Calculated properties

1. MgSc2Fe (P4/mmm): AM05 volume 19 Å³ per atom
2. In3GaP2As2 (Amm2, orthorhombic): DFT (LDA) (remark: doubtful: it includes the strain energy of another functional's geometry) energy of formation -0.2 eV per atom